Computed values

[PBEsol] monoclinic (P21/c) ZrO2 with Sc on 6.25% of the cation sites and W on 3.12% of the cation sites, stress-free, one quasi-random Zr29Sc2WO64 cell (remark: not checked against measurements): relative energy with respect to the ferroelectric Pca2_1 phase = -51.7 meV per formula unit
[r2SCAN] monoclinic (P21/c) HfO2 with Eu on 6.25% of the cation sites and compensating vacancies on 1.56% of the O sites, stress-free, one quasi-random Hf30Eu2O63 cell (remark: not checked against measurements): relative energy with respect to the ferroelectric Pca2_1 phase = -46.8 meV per formula unit
[r²SCAN+rVV10] V/N co-doped ZrO2 (antipolar o-phase, Pbca, 12.5% V on cation sites, 6.25% N on anion sites), stress-free, one quasi-random Zr28V4O60N4 cell (remark: not checked against measurements; the polar phase is strongly distorted; a more distorted form of the stress-free polar phase is lower): relative energy with respect to the ferroelectric Pca2_1 phase = 26.2 meV per formula unit
[PBEsol] (Mg, Ta)-codoped t-Hf0.5Zr0.5O2 (P42/nmc) with dopants on 6.25% and 12.5% of cation sites, respectively, stress-free, one quasi-random Hf13Zr13Ta4Mg2O64 cell (remark: the same calculation in r2SCAN+rVV10 missed its lab check; the tetragonal cell is distorted, and is tetragonal only on average): relative energy with respect to the ferroelectric Pca2_1 phase = 37.4 meV per formula unit
[HSE06 on r²SCAN+rVV10 geometries] tetragonal (P42/nmc) HfO2 with Ba on 3.12% of the cation sites and W on 3.12% of the cation sites, stress-free, one quasi-random Hf30BaWO64 cell (remark: the same calculation in r2SCAN+rVV10 missed its lab check; the tetragonal cell is distorted, and is tetragonal only on average): relative energy with respect to the ferroelectric Pca2_1 phase = 36.1 meV per formula unit
[LDA] Se-doped monoclinic Hf0.5Zr0.5O2 (P21/c) with Se on 1.56% of anion sites, stress-free, one quasi-random Hf16Zr16O63Se cell (remark: not checked against measurements): relative energy with respect to the ferroelectric Pca2_1 phase = -50.5 meV per formula unit
[HSE06 on r²SCAN+rVV10 geometries] (Sr, W)-codoped t-HfO2 (P42/nmc) with dopants on 3.12% and 3.12% of cation sites, respectively, stress-free, one quasi-random Hf30SrWO64 cell (remark: the same calculation in r2SCAN+rVV10 missed its lab check; the tetragonal cell is distorted, and is tetragonal only on average): relative energy with respect to the ferroelectric Pca2_1 phase = 39.8 meV per formula unit
[r2SCAN] monoclinic (P21/c) HfO2 with Sc on 6.25% of the cation sites and V on 6.25% of the cation sites, stress-free, one quasi-random Hf28Sc2V2O64 cell (remark: not checked against measurements): relative energy with respect to the ferroelectric Pca2_1 phase = -56.2 meV per formula unit